Simulation summary

According to PET-MAD-S 1.6 (machine-learned potential), Ge2SSe (I41/amd, no. 141) (at a pressure of 2 GPa) has a cell volume per atom of 20.5 Å^3/atom. According to Hartree-Fock+SOC, SrPb3S4 (R-3m, no. 166) (+1% strain applied along the [1-100] axis) has a computed band gap Eg of 5.98 eV. At the r²SCAN+D3(BJ)-ATM level, TiPt2S2Se4 (P3m1, no. 156) ((0001) in-plane biaxial strain of -1.5%, no out-of-plane cell relaxation) shows a strain energy Es of 6.010 meV/atom and an average in-plane stress (σxx + σyy)/2 (tensile > 0) of -3.135 GPa. According to r²SCAN, Cu3Al5 (Fmm2, no. 42) has a cell volume per atom of 14.0 Å^3/atom. At the GGA-PBEsol level, Zn3AsClI2 (Pm) shows an electron effective mass of 0.17 m_0. According to GGA-PBEsol, half-Heusler TiPdGe (under biaxial strain of -1.5% in the (110) plane) has a strain energy Es of 6.331 meV/atom and an average in-plane stress (σxx + σyy)/2 (tensile > 0) of -4.071 GPa. At the SevenNet-l3i5 (machine-learned potential) level, YZrTaO6 (P42nm, no. 102) shows a cell volume per atom of 13.4 Å^3/atom. According to AM05, bismuth sulphide (R-3c, no. 167) has a lowest optical phonon frequency at Γ (imaginary shown as negative) of 45.52 cm-1. According to MACE-MPA-0 (machine-learned potential), CaYAuAg (F-43m, no. 216) has a B0 of 54 GPa. At the GGA-PBEsol level, Nb4GePN2 (P-6m2) shows a cell volume per atom of 13.5 Å^3/atom. At the vdW-DF-C09 level, Y2Se2Te (Immm, no. 71) shows a formation enthalpy of -1.82 eV/atom. According to GGA-PBEsol, Rb2TeS2F4 (C2/m, no. 12) has a computed band gap Eg of 1.33 eV.